Computed values

| crystal | system | theory | remark | result |
|---|---|---|---|---|
| OH-covered amorphous HfO2 (6.7 nm⁻²) whose OH was then replaced by Cl at 1.7 nm⁻² | recoil ejection of Cl from the surface, Cl bonded to 2 Hf atoms of the slab and 2.32 Å lower than the highest atom, initial velocity along the outward normal, 1.19 nm² supercell, T = 0 K | r²SCAN+rVV10 on r²SCAN geometries | not checked against measurements; a learned potential made the glass | frozen-atom removal energy (to take neutral Cl far away with every atom frozen) 5.90 eV |
| Br/Ge(100) at a coverage of 6.3 nm⁻² (substrate initially bare with p(2×2) buckled dimers) | recoil ejection of GeBr from the surface, COM kick to GeBr along the outward normal, 3 Ge-Ge bonds to slab, group's Ge at depth 2.18 Å from topmost atom, A_cell = 1.28 nm², T = 0 K | r²SCAN+rVV10 on r²SCAN geometries | the same calculation in r2SCAN missed its lab check on differences between elements' cohesive energies | frozen-atom removal energy (to take neutral GeBr far away with every atom frozen) 5.10 eV |
| initially clean α-Al2O3(0001) after substitution of O by 2 F (0.7 nm⁻²) | recoil ejection of F from the surface, F bonded to 3 Al atoms of the slab and 2.33 Å lower than the highest atom, initial velocity along the outward normal, 1.37 nm² supercell, T = 0 K | r²SCAN | not checked against measurements | frozen-atom removal energy (to take neutral F far away with every atom frozen) 7.89 eV |
| α-cristobalite SiO2(101) with 4.9 F per nm², further modified by adding HF (3.7 per nm²) | recoil ejection of SiF2(OH) from the surface, center-of-mass impulse on SiF2(OH) along the outward normal, with its Si atom 1.03 Å below the highest atom and 1 Si-O bond to the substrate, cell area 1.63 nm², T = 0 K | PBEsol on r²SCAN geometries | not checked against measurements | frozen-atom removal energy (to take neutral SiF2(OH) far away with every atom frozen) 6.78 eV |
| (100) silicon substrate, originally bare with buckled dimers in a p(2×2) pattern, that has taken up 3.4 × 10¹⁴ HBr/cm² | recoil ejection of SiBr from the surface, COM kick to SiBr along the outward normal, 3 Si-Si bonds to slab, group's Si at depth 2.07 Å from topmost atom, A_cell = 1.18 nm², T = 0 K | RPBE on r²SCAN geometries | the same calculation in r2SCAN missed its lab check on differences between elements' cohesive energies | frozen-atom removal energy (to take neutral SiBr far away with every atom frozen) 5.64 eV |
| pristine Si0.5Ge0.5(100) in the p(2×2) asymmetric-dimer configuration | recoil ejection of Ge from the surface, surface-normal outward recoil, Ge with 3 Ge-Ge / 1 Ge-Si bonds to the surface, 1.50 Å below the topmost atom, lateral cell 1.22 nm², 0 K | r²SCAN | not checked against measurements | frozen-atom removal energy (to take neutral Ge far away with every atom frozen) 6.74 eV |